Calculated properties

compound & system & functional & remark & principal ²⁷Al hyperfine coupling of smallest magnitude [MHz] & intermediate-magnitude principal component of A(²⁷Al) [MHz] & largest-magnitude principal value of the ²⁷Al hyperfine tensor [MHz] \\
\hline
zircon-type hafnium silicate & aluminum–nitrogen defect pair (Al_Si–N_O), charge +1, spin 1/2, about C1 symmetry, nucleus: Al with 3 O at 1.69 to 1.71 Å and 1 N at 1.94 Å, part of the defect, 1.94 Å from the atom with the most spin & HSE & this charge is never the stable one; the isotropic part lacks core polarization & -18.8 & -20.3 & -20.7 \\